Simulation summary

With r2SCAN+rVV10//rev-vdW-DF2, we obtain for the reaction Rh(Cp)* + O* → Rh* + cyclo[CH(O)CHCHCHCH]* on Rh(211) (remark: this method puts whole depositions too far uphill; the slab's lower magnetic state isn't used) an energy of reaction with all species adsorbed separately of 1.07 eV.
Calculations on the isolated neutral Ni–Rb diatomic system (lowest electronic state found, classical scattering by the repulsive part of the potential, Ni striking Rb at rest, by laboratory energy) with scalar-relativistic r2SCAN (remark: not checked against measurements) yield a −(1/N)(dE/dx)_n at E = 169 eV of 300 eV Å², a −(1/N)(dE/dx)_n at E = 506 eV of 575 eV Å², a −(1/N)(dE/dx)_n at E = 1687 eV of 1090 eV Å² and a −(1/N)(dE/dx)_n at E = 5060 eV of 1690 eV Å².
With HSE06 (partly with r2SCAN force constants) + T-matrix and Boltzmann transport, we obtain for substitutional sodium on the gallium site (Na_Ga) in α-Ga2O3 in R-3c, no. 167 (charge -2, no free-carrier scattering, 1e20 defects/cm³, averaged over directions) (remark: the same calculation in r2SCAN missed its lab check on dopants that give free carriers; the defect's scattering is probably a little low) a suppression of the phonon thermal conductivity at room temperature of 6.9 % and an increase in thermal resistivity at room temperature of 5.0 m K/kW.
Calculations on an As dangling bond (backed by one Al, one Ga and one In) with added Cl near the interface of Al2O3 on As-terminated In0.5Ga0.5As(001) (0.8 Å into the In0.5Ga0.5As from interface 2, the lower As-terminated (001) face of In0.5Ga0.5As against Al2O3) with DFT (r2SCAN) (remark: one site in one model; the defect moves or rebonds away from this site; the site was built around H, so may be tight; a lower structure may be missing; the passivant doesn't stay bonded at the defect; includes a wider rearrangement of the stack; not checked against measurements) yield an energy released on binding a free Cl atom when EF lies at the top of the In0.5Ga0.5As valence band of 2.71 eV and an E_bind(Cl) (isolated-atom reference, exothermic positive, EF at midgap of In0.5Ga0.5As) of 3.00 eV.
Calculations on the reaction HfCp(NMe2)3 → C11H22HfN3* + H* (by C-H scission; HfCp(NMe2)3 = (cyclopentadienyl)tris(dimethylamido)hafnium) at a full inhibitor layer of methanesulfonic acid (bound by MeSO3H → CH3SO3* + ½ H2; 6.1 per nm²), less one molecule per cell, on pristine W(110) (1.48 nm² cell) with optB88-vdW//r2SCAN+rVV10 (remark: not checked against measurements; a lower path may exist; the inhibitors move aside, over an unknown barrier) yield an ETS relative to the separated reactants of 1.58 eV, an activation barrier relative to the adsorbed state of 2.62 eV and a ΔETS = ETS(with inhibitor) − ETS(without inhibitor), best site on each surface of 4.10 eV.
Calculations on an N dangling bond (backed by two Si) near the interface of Si3N4 on Si(001) (0.4 Å into the Si from interface 1, total charge 0, reaction: N• + H2 → N-H + H) with HISS (remark: one path at one site in one model; the released atom ends up bonded, not free; the reactants have a lower arrangement; not checked against measurements) yield an activation energy of the forward reaction of 0.37 eV.
Calculations on substitutional selenium on the oxygen site (Se_O) in quartz (SiO2) in P3221, no. 154 (net spin 1 μB at charge -1 and 0 μB at charge -2, in a metastable form at charge -1) with r2SCAN + one-dimensional multiphonon theory with HSE06 coupling (remark: one charge is never the lowest (negative U); the repulsion is overstated; such values missed their lab check badly, and real capture can be far faster) yield a direct NMP electron capture cross section, 300 K, charge state -1 of 4.5e-23 cm².
With PBE0-D3(BJ)//ωB97X-D3(BJ), we obtain for neutral loss of SiH3 on electron ionization of gaseous Al(SiH3)3 (products: Al(SiH3)2⁺ + SiH3 + 2 e⁻) (remark: not checked against measurements) a minimum energy thermochemically required for the reaction at 0 K of 9.21 eV.